First-principles data

## Ge in place of one Ru atom 3.9 Å below the stepped Ru(10-15) surface
RPBE on rescaled rev-vdW-DF2 geometries results
remark: the same calculation in rev-vdW-DF2 missed its lab check on pure metals
reaction energy ΔE for host + Ge(s) → Ge-substituted host + Ru(s): 0.21 eV

## W in place of one Si atom 0.6 Å below the Si-terminated hexagonal MoSi2(10-11) surface
r2SCAN+rVV10 on rescaled rev-vdW-DF2 geometries results
remark: the same calculation in rev-vdW-DF2 missed its lab check on pure metals
reaction energy ΔE for host + W(s) → W-substituted host + Si(s): 2.27 eV
E_seg (vs. equivalent site 4.5 Å deep, negative when this site is preferred): -0.38 eV

## Cl in place of one Rh atom 5.2 Å below the Rh(110) surface
BEEF-vdW on rescaled rev-vdW-DF2 geometries results
remark: the same calculation in rev-vdW-DF2 missed its lab check on pure metals
E_f(Cl_Rh) vs. HCl(g) − 0.5 H2(g) and solid Rh: 3.40 eV

## I in place of one Si atom 0.3 Å below the Si-terminated C49-TiSi2(021) surface, axes a < c < b, I relaxes off the site
r2SCAN+rVV10 on rescaled rev-vdW-DF2 geometries results
remark: the same calculation in rev-vdW-DF2 missed its lab check on pure metals; the real surface would probably be partly covered by its own adatoms
E_f(I_Si) vs. HI(g) − 0.5 H2(g) and solid Si: -1.24 eV
E_seg (vs. equivalent site 5.1 Å deep, negative when this site is preferred): -4.61 eV

## B substituting for one Ni atom at a depth of 4.0 Å in Ni/Si-terminated NiSi(111), axes chosen so that b < a < c
r2SCAN+rVV10 on rescaled rev-vdW-DF2 geometries results
remark: the same calculation in rev-vdW-DF2 missed its lab check on pure metals
B_Ni defect formation energy with chemical potentials from gas-phase BH3 minus 3/2 H2 for B and the ferromagnetic elemental solid for Ni: 1.63 eV

## single P dopant replacing a host atom 2.5 Å under the Mo(111) surface
RPBE on rescaled rev-vdW-DF2 geometries results
remark: the same calculation in rev-vdW-DF2 missed its lab check on pure metals
substitutional impurity formation energy (μ_P set by gaseous PH3 minus 3/2 H2, μ_Mo by bulk solid Mo): 0.51 eV
E_seg (vs. equivalent site 5.2 Å deep, negative when this site is preferred): -0.03 eV